Simulation summary

Compound, Symmetry, System, Theory, Result
LiFe3C, "Pm-3m, No. 221", -, DFT (PBEsol), lattice constant a 3.733 Å; mass per unit volume 5.951 g/cm3; mean nearest-neighbour distance 2.021 Å
Hf2PtNiSi4, "Pm, No. 6", +0.75% (001) biaxial strain, DFT (r2SCAN), lattice constant a 5.245 Å; cell length b 3.952 Å; lattice constant c 5.705 Å; mass per unit volume 10.15 g/cm3; mean nearest-neighbour distance 2.505 Å; min. Hf–1NN distance 2.682 Å
C5H5NTe3, "P-1, No. 2", -1.2% (001) biaxial strain, r²SCAN+D3(BJ), lattice constant a 4.412 Å; cell length b 7.122 Å; lattice constant c 13.64 Å; mass per unit volume 3.739 g/cm3; mean nearest-neighbour distance 1.398 Å; min. C–1NN distance 1.086 Å
AsTe2, "C2/m, No. 12", uniaxial strain ∥ [100]: -3%, rev-vdW-DF2, lattice constant a 16.99 Å; cell length b 4.183 Å; lattice constant c 12.86 Å; mass per unit volume 5.972 g/cm3; mean nearest-neighbour distance 2.712 Å; min. Te–1NN distance 2.665 Å